First-principles data

When a surface Mo atom (bonded to 10 Mo, and to N of the adsorbate; 0.1 Å above the adsorbate-free surface's top heavy atom; one of 4 alike) beside the adsorbed product of the step N2H4 → NH2* + NH2* (N2H4 dissociates at its N-N bond) on bare Mo(110) (coverage 0.89 per nm²) is calculated with r2SCAN+rVV10 (remark: the product may have lower forms), the shortest bond length Mo-Mo is 2.63 Å, the longest bond length Mo-Mo is 3.21 Å and the bond length Mo-N (to the adsorbate) is 2.18 Å.